First-principles data

When nine-layer rhombohedral barium ruthenate is calculated with vdW-DF2, the spin moment of Ru is 0.79 μB.